Simulation summary

Compound, Space group, Case, Method, Remark, Result
beta-trisilicon tetranitride, -, "carbon replacing nitrogen (C_N) (site 1 of 2), site fraction 1/16", r2SCAN, doubtful, net spin moment of the cell 1 μB
IrCo2Ni, P3m1, "Li substituting for Ni, 11.1% Li", PBE, -, density of states within about 0.4 eV of the Fermi level 1.199 states/eV per atom; spin polarisation near the Fermi level -27.95 %; net spin moment of the cell 37.62 μB; largest spin moment on one atom 1.744 μB
tetragonal CaCuO2, P4/mmm, "strontium replacing calcium (Sr_Ca), site fraction 1/8", PBE, doubtful: it includes the strain energy of another functional's geometry, substitution energy 0.2 eV
cubic Sc4PdPt3Sb4, P-43m, -, PBE, doubtful: it includes the strain energy of another functional's geometry, energy of formation -1.1 eV per atom
triclinic SnSi2GeO8, P-1, -, LDA, doubtful: it includes the strain energy of another functional's geometry, energy of formation -2.5 eV per atom
GaAlN2, R3m, "C substituting for N (next to 1 Al and 3 Ga), 1 in 14", PBE, "doubtful: the moment doesn't fit the electron count, so bands are partly filled on this k-mesh", net spin moment of the cell 0.786 μB; largest spin moment on one atom 0.162 μB
orthorhombic CuAgZn4In2Se8, Amm2, -, optB88-vdW, -, hole mass (harmonic mean over directions) 0.120 m_e
monoclinic Ti3CuAl2, P2/m, -, PBE, -, shortest distance between two atoms 2.696 Å